Simulation summary

Q: What does DFT (r2SCAN) give for a (001)-oriented Tm2Mo2C3 surface (space group C2/m, no. 12) (terminated by Tm over C)?
A: The tensile surface stress τ averaged over in-plane directions is 1.5 N/m.

Q: What does r2SCAN+rVV10 give for a (111)-oriented NdBi surface (space group Fm-3m, no. 225) (terminated by a half layer of Bi over Nd)?
A: The tensile surface stress τ averaged over in-plane directions is -0.1 N/m.

Q: What does DFT (r2SCAN) give for a (100)-oriented BaMgSi surface (space group Pnma, no. 62) (terminated by Ba over Mg) (remark: The ionisation energy lies outside the usual range, so it may be wrong)?
A: The tensile surface stress τ averaged over in-plane directions is 1.1 N/m.

Q: What does DFT (r2SCAN) give for the (110) surface of Zr8O3N (space group C2/m) (ending in half a plane of O over 2 Zr)?
A: The tensile surface stress τ averaged over in-plane directions is 1.7 N/m.

Task: estimate the DFT (r2SCAN) result for a (10-10)-oriented HoAgSn surface (space group P63mc, no. 186) (terminated by a half layer of Ho over AgSn).
Answer: tensile surface stress τ averaged over in-plane directions -0.7 N/m

Q: What does DFT (r2SCAN) give for a (10-10)-oriented Zr2NiP2 surface (space group P63/mmc, no. 194) (terminated by P (out of Zr2P) over 2 Zr (out of Zr2P) and Ni2P2)?
A: The tensile surface stress τ averaged over in-plane directions is 2.6 N/m.

Q: What does DFT (r2SCAN) give for the (001) surface of Rh3P2 (space group P-4m2) (ending in Rh over P)?
A: The tensile surface stress τ averaged over in-plane directions is 5.7 N/m.

Q: What does DFT (r2SCAN) give for a (011)-oriented AgPdRhO4 surface (space group Imma, no. 74) (terminated by a half layer of Pd over Ag)?
A: The tensile surface stress τ averaged over in-plane directions is -0.5 N/m.

Q: What does DFT (r2SCAN) give for the (110) surface of MgZrPt2 (space group Fm-3m) (ending in MgZrPt2 over MgZrPt2)?
A: The tensile surface stress τ averaged over in-plane directions is 1.9 N/m.

Q: What does r2SCAN+rVV10 give for a (001)-oriented Ba2VSe4 surface (space group P21/m, no. 11) (terminated by Ba over Se)?
A: The tensile surface stress τ averaged over in-plane directions is 0.5 N/m.

Task: estimate the DFT (r2SCAN) result for the (101) surface of EuPdGa3 (space group Cmcm) (ending in Ga over EuPdGa).
Answer: tensile surface stress τ averaged over in-plane directions 1.1 N/m

Task: estimate the DFT (r2SCAN) result for a (100)-oriented Er2Mo2C3 surface (space group C2/m, no. 12) (terminated by a half layer of C over Er).
Answer: tensile surface stress τ averaged over in-plane directions 0.0 N/m

Task: estimate the DFT (r2SCAN) result for a (101)-oriented Li2AuSn2 surface (space group I41/amd, no. 141) (terminated by Sn over Li).
Answer: tensile surface stress τ averaged over in-plane directions 0.3 N/m

Q: What does DFT (r2SCAN) give for a (310)-oriented Co5Ir surface (space group C2/m, no. 12) (terminated by Co5Ir over Co5Ir)?
A: The tensile surface stress τ averaged over in-plane directions is 2.5 N/m.

Task: estimate the DFT (r2SCAN) result for a (001)-oriented La3Ni2In3 surface (space group C2/m, no. 12) (terminated by a half layer of In over La).
Answer: tensile surface stress τ averaged over in-plane directions 0.5 N/m

Task: estimate the DFT (r2SCAN) result for the (110) surface of Cr4GeS8 (space group F-43m) (ending in S (out of CrS2) over CrS (out of CrS2) and Cr2GeS4).
Answer: tensile surface stress τ averaged over in-plane directions 0.6 N/m

Q: What does DFT (r2SCAN) give for a (011)-oriented LiIrB surface (space group Fddd, no. 70) (terminated by a half layer of Li over Ir)?
A: The tensile surface stress τ averaged over in-plane directions is 1.2 N/m.

Q: What does DFT (r2SCAN) give for the (001) surface of NdPd2O4 (space group I41/a) (ending in half a plane of Pd over 2 O)?
A: The tensile surface stress τ averaged over in-plane directions is -0.7 N/m.

Task: estimate the DFT (r2SCAN) result for a (100)-oriented A15 Mo3Ir surface (terminated by a half layer of Mo over Mo2Ir).
Answer: tensile surface stress τ averaged over in-plane directions 3.1 N/m

Q: What does DFT (r2SCAN) give for a (100)-oriented V3Mn2Ru surface (space group P4/mmm, no. 123) (terminated by a half layer of V over Mn2Ru)?
A: The tensile surface stress τ averaged over in-plane directions is 1.5 N/m.

Q: What does DFT (r2SCAN) give for a (101)-oriented Ti2Si surface (space group I4/mcm, no. 140) (terminated by Ti over Si)?
A: The tensile surface stress τ averaged over in-plane directions is 2.0 N/m.

Task: estimate the DFT (r2SCAN) result for a (10-10)-oriented Li3As surface (space group P63/mmc, no. 194) (terminated by a half layer of Li over Li2As).
Answer: tensile surface stress τ averaged over in-plane directions 0.6 N/m

Task: estimate the DFT (r2SCAN) result for a (110)-oriented rutile NbO2 surface (terminated by O over Nb2O2).
Answer: tensile surface stress τ averaged over in-plane directions -2.0 N/m

Task: estimate the DFT (r2SCAN) result for a (100)-oriented AgB2S4O16 surface (space group P-1, no. 2) (terminated by O over SO2).
Answer: tensile surface stress τ averaged over in-plane directions 0.1 N/m

Task: estimate the DFT (r2SCAN) result for a (001)-oriented BaMgZn2Al surface (space group I-4m2, no. 119) (terminated by a half layer of Ba over Zn).
Answer: tensile surface stress τ averaged over in-plane directions -0.2 N/m

Q: What does DFT (r2SCAN) give for a (001)-oriented SrCa2Zn4 surface (space group Immm, no. 71) (terminated by Ca over Zn)?
A: The tensile surface stress τ averaged over in-plane directions is 0.5 N/m.

Q: What does r2SCAN+U give for a (110)-oriented Ti2Si2O7 surface (space group C2/m, no. 12) (terminated by 2 O over Ti)?
A: The tensile surface stress τ averaged over in-plane directions is 2.5 N/m.

Task: estimate the DFT (r2SCAN) result for a (0001)-oriented Ba6SnNb4O18 surface (space group R-3m, no. 166) (terminated by Ba over 3 O).
Answer: tensile surface stress τ averaged over in-plane directions 0.0 N/m

Q: What does DFT (r2SCAN) give for a (100)-oriented pyrite-type ZnS2 surface (terminated by S over Zn)?
A: The tensile surface stress τ averaged over in-plane directions is 1.7 N/m.

Q: What does DFT (r2SCAN) give for the (100) surface of W2FeB2 (space group P4/mbm) (ending in half a plane of Fe over B)?
A: The tensile surface stress τ averaged over in-plane directions is 3.4 N/m.

Task: estimate the DFT (r2SCAN) result for the (10-11) surface of YbB2 (space group P6/mmm) (ending in B over Yb).
Answer: tensile surface stress τ averaged over in-plane directions 1.9 N/m

Task: estimate the DFT (r2SCAN) result for the (100) facet of cuprostibite (Cu2Sb) (terminated by Cu2Sb over Cu2Sb).
Answer: tensile surface stress τ averaged over in-plane directions 1.0 N/m